formula; system; method; remark; interaction energy (0.35 Å apart) [eV]; interaction energy (0.4 Å apart) [eV]; interaction energy (0.45 Å apart) [eV]; interaction energy (0.5 Å apart) [eV]; interaction energy (0.6 Å apart) [eV]; interaction energy (0.7 Å apart) [eV]
bromine–iridium neutral-atom pair in isolation; lowest-lying state found, measured from the free-atom dissociation limit; scalar-relativistic r2SCAN; not checked against measurements; 9193.6; 6313.1; 4454.3; 3174.7; 1663.5; 939.9